Computed values

TiNi4Zn3 (Pmma) by DFT (r2SCAN) → permittivity at 633 nm (ε1) 2.7, permittivity at 633 nm (ε2) 24
NiSn (P63/mmc) by DFT (r2SCAN) → states at Fermi level with spin-orbit coupling 0.48 per eV per atom
CuMnIrO6 (C2/c) by r2SCAN+U → elastic constant (C44) 52.5 GPa, elastic constant (C55) 56.5 GPa, elastic constant (C66) 97.8 GPa, elastic constant (C15) -6.7 GPa, elastic constant (C25) 27.8 GPa, elastic constant (C35) 18.0 GPa
KRbSiTe₃ (P-1, #2) by r2SCAN+rVV10 → mean Bader charge (Rb) 0.80 e, mean Bader charge (K) 0.81 e, mean Bader charge (Si) 0.94 e, mean Bader charge (Te) -0.85 e
Pd2Cu2Au7 (Immm) by DFT (r2SCAN) → states at the Fermi level 0.31 per eV per atom
Hf2Ga (P63/mmc) by DFT (r2SCAN) → interband ε2 (0.5 eV) 27, interband ε2 (0.75 eV) 16, interband ε2 (1 eV) 19, interband ε2 (1.25 eV) 28, interband ε2 (1.5 eV) 22, interband ε2 (2 eV) 18
GaPSe₂S₂ (P1, #1) by r2SCAN+rVV10 → elastic constant (C11) 49.7 GPa, elastic constant (C12) 3.2 GPa, elastic constant (C13) 27.5 GPa, elastic constant (C22) 48.8 GPa, elastic constant (C23) 28.3 GPa, elastic constant (C33) 48.6 GPa
C₁₀H₂₂N₂O (C2/c, #15) by hybrid DFT (HSE06) → theoretical least direct gap 6.48 eV, theoretical band gap with spin-orbit coupling 6.32 eV
Mn₃Cu₂O₈ (C2/m, #12) by r2SCAN+U → shear modulus 75.4 GPa, Young's modulus 195 GPa, Poisson ratio 0.29, density 5.32 g/cm³, hydrostatic bulk modulus 153 GPa, universal anisotropy index 0.95; vs experiment: density = 5.23 g/cm³ (monoclinic, single crystal, directly measured density, not X-ray)
Sn₂VNb₅ (P-4m2, #115), recoil-free γ-ray resonance absorption by tin-119 by DFT (r2SCAN) → isomer shift against CaSnO3 or SnO2 (Sn) 1.40 mm/s, quadrupole splitting (Sn) 0.18 mm/s, field gradient Vzz (Sn) -2.18 ×10²¹ V/m², field gradient's asymmetry (Sn) 0.31
CuNi₁₂Fe₃ (P4/mmm, #123) by DFT (r2SCAN) → mean Bader basin volume (Fe) 10.0 Å³, mean Bader basin volume (Ni) 11.0 Å³, mean Bader basin volume (Cu) 10.6 Å³
HfZr2TiO (P4/mmm) by DFT (r2SCAN) → unscreened plasma energy of free electrons 4.51 eV, least unscreened plasma energy over polarisations 4.18 eV, lowest plasmon 8.56 eV, plasmonic quality −ε1/ε2 at 633 nm 0.01, sunlight absorbed by an opaque piece 40 %, daylight through a 10 nm film 18 %